Simulation summary

Crystal & Symmetry & System & Method & Remark & ²⁷Al isotropic hyperfine coupling constant [MHz] & ²⁷Al dipolar hyperfine coupling b (A$_{∥}$ = a$_{iso}$ + 2b) [MHz] \\
\hline
aluminum nitride (AlN) & - & Y at the Al position paired with the Al vacancy (Y$_{\mathrm{Al}}$–V$_{\mathrm{Al}}$), charge -1, spin 1, about Cs symmetry, nucleus: Al with 4 N at 1.86 to 1.90 Å, 1.86 Å from the atom with the most spin, mean of 2 alike & DD-PBE0 on HSE06 geometries & the isotropic part lacks core polarization & -13.4 & 0.60 \\
alpha-Al2O3 & R-3c & F on O's site next to Hf on Al's site, charge +1, spin 1/2, about C1 symmetry, nucleus: Al with 6 O at 1.84 to 2.00 Å, 3.61 Å from the atom with the most spin & HSE & the isotropic part lacks core polarization & 17.7 & 0.97 \\